Formula & Space group & System & Functional & Remark & Result & experiment \\
\hline
rock-salt NaH & - & - & PBEsol & - & Poisson's ratio ν_H in the Hill approximation 0.170; longitudinal wave velocity of the polycrystalline aggregate 5.955 km s⁻¹; transverse acoustic velocity v_T in polycrystalline form 3.756 km s⁻¹; Debye temperature (elastic) 513.6 K & - \\
rutile CrO2 & P42/mnm & - & r²SCAN & not the ground state & D(E) averaged from about 0.2 eV below to about 0.2 eV above E_F 0.375 states/eV per atom; highest spin magnetic moment among all atomic sites 1.714 μB & - \\
Ga₄B₃P₇ & #44 & at the lattice parameters of Al₄B₃P₇ & r²SCAN & - & mean nearest-neighbour (NN) spacing 2.112 Å; ⟨d_NN⟩ (Ga site, 4-fold coordination) 2.329 Å & - \\
Sc2O3 & Pbca & +3.6% biaxial strain in the (100) plane & PET-OMAD-S (machine-learned potential) & - & strain energy E_s 25.54 meV atom⁻¹; average of the two in-plane principal stresses (tension taken as positive) 9.505 GPa & - \\
ZnI₂ & #166 & - & rVV10 & - & calculated energy band gap 1.61 eV & ZnI2 (I41/acd): band gap = 4.75 eV \\
Mo₂Co₃Ag₂ & #160 & at the lattice parameters of Ti₂Co₃Ag₂ & r²SCAN & - & mean nearest-neighbour (NN) spacing 2.641 Å; ⟨d_NN⟩ (Mo site, 12-fold coordination) 2.733 Å & - \\
LiLuS₂ & #166 & (0001) plane strained biaxially by -1.5% & r²SCAN & - & directionally averaged hole effective mass (harmonic mean) 0.549 m0; strain energy E_s 4.251 meV atom⁻¹; average of the two in-plane principal stresses (tension taken as positive) -2.394 GPa & - \\
NdCuAl & P-62m & - & r²SCAN & - & D(E) averaged from about 0.2 eV below to about 0.2 eV above E_F 1.061 states/eV per atom; spin polarisation near the Fermi level 58.58 %; highest spin magnetic moment among all atomic sites 2.877 μB & - \\